Calculated properties

At the optB88-vdW//rev-vdW-DF2 level, the reaction Ti(N(CH3)2)3Cp(g) + 2 SiH3Cl(g) → TiSi2(s) + CpH(g) + 3 CH3NCH2(g) + 3 H2(g) + 2 HCl(g) (remark: this method missed its lab check, putting depositions too far uphill) shows an electronic reaction energy of 5.96 eV, a reaction free energy with each gas at 1 bar (200 °C) of 1.49 eV, a reaction free energy with each gas at 1 bar (300 °C) of 0.68 eV and a reaction free energy with each gas at 1 bar (400 °C) of -0.14 eV. According to optB88-vdW//rev-vdW-DF2, the reaction W((CH3)3CN)2(N(CH3)2)2(g) + 6 O2(g) → W(s) + 12 CO(g) + 15 H2(g) + 2 N2(g) (remark: this method missed its lab check, putting depositions too far uphill) has an electronic reaction energy of -3.63 eV, a reaction free energy with each gas at 1 bar (200 °C) of -21.65 eV, a reaction free energy with each gas at 1 bar (300 °C) of -24.65 eV and a reaction free energy with each gas at 1 bar (400 °C) of -27.68 eV. At the optB88-vdW//rev-vdW-DF2 level, the reaction 1/3 [CuI]3(g) + 1/2 H2(g) → Cu(s) + HI(g) (remark: this method missed its lab check, putting depositions too far uphill) shows an electronic reaction energy of 0.17 eV, a reaction free energy with each gas at 1 bar (200 °C) of 0.08 eV, a reaction free energy with each gas at 1 bar (300 °C) of 0.07 eV and a reaction free energy with each gas at 1 bar (400 °C) of 0.06 eV. According to RPBE//rev-vdW-DF2, the reaction Co(iPr-dad)2(g) + 2 SiH3N(CH3)2(g) → CoSi2(s) + 2 CH3NCH2(g) + 2 CH3CCH(g) + 3 C2H4(g) + 4 HCN(g) + 8 H2(g) (iPr-dad: 1,4-diisopropyl-1,4-diazabutadiene) (remark: this method missed its lab check, putting depositions too far uphill) has an electronic reaction energy of 11.52 eV, a reaction free energy with each gas at 1 bar (200 °C) of -1.77 eV, a reaction free energy with each gas at 1 bar (300 °C) of -4.10 eV and a reaction free energy with each gas at 1 bar (400 °C) of -6.44 eV.